Q: What does PBEsol on HSE06 geometries give for a N-for-O substitution (N_O) in cassiterite (SnO2) (charge 0, spin 1/2, about C2v symmetry, nucleus: O with 3 Sn at 2.06 to 2.07 Å, 2.93 Å from the atom with the most spin, mean of 4 alike, the higher in isotropic coupling's size of 2 such)?
A: The isotropic ¹⁷O hyperfine coupling a is -1.14 MHz, the axial ¹⁷O hyperfine coupling b (A∥ = a + 2b) is -3.42 MHz, the quadrupole coupling eQVzz/h of ¹⁷O is 6.27 MHz and the net spin on the atom (in its Voronoi cell) is 0.019 electrons.